Calculated properties

Formula & Space group & System & Theory & Remark & Result \\
\hline
OsSi & Pm-3m & Os vacancy & DFT (r2SCAN) & not checked against measurements; uses lower magnetic states in which it wasn't relaxed; an unusually small prefactor, for which the harmonic approximation is untested & ν0 (Vineyard) 0.081 THz \\
single Pt adatom on a suspended As monolayer with the buckled hexagonal structure & - & - & r2SCAN+rVV10 & depends on the cell's size; the same atoms are lower as another defect; such values missed their lab check & (+1/0) donor level above the valence band -0.24 eV; (+1/0) donor level below the conduction band 2.16 eV; ε(+1/0) vs. vacuum -5.91 eV \\